First-principles data

DFT (r2SCAN) run on amorphous InGaZnO4 (a-InGaZnO4), hydroxyl's H at interstitial H (charge -1; with two electrons trapped on metals) (remark: such values missed their lab check, which had only other elements; a learned potential made the glass; some sites may ionize in a larger cell; some sites aren't minima in HSE06; most sites include a lasting rearrangement of the glass; most sites are probably less stable than at charge +1) finished: arithmetic mean of the ²H C_Q magnitudes at the 7 sites where the O carrying the H is bound to 1 Ga and 1 Zn = 0.216 MHz, arithmetic mean of the ²H C_Q magnitudes at the 3 sites where the O carrying the H is bound to 1 Ga and 2 Zn = 0.257 MHz, arithmetic mean of the ²H C_Q magnitudes at the 5 sites where the O carrying the H is bound to 2 In and 1 Zn = 0.245 MHz, arithmetic mean of the ²H C_Q magnitudes at the 11 sites where the O carrying the H is bound to 1 In and 1 Ga = 0.239 MHz, size of the quadrupole coupling C_Q of ²H (mean over the 5 sites where its O is bonded to 1 In, 1 Ga and 1 Zn) = 0.228 MHz, arithmetic mean of the ²H C_Q magnitudes at the 3 sites where the O carrying the H is bound to 1 In and 1 Zn = 0.248 MHz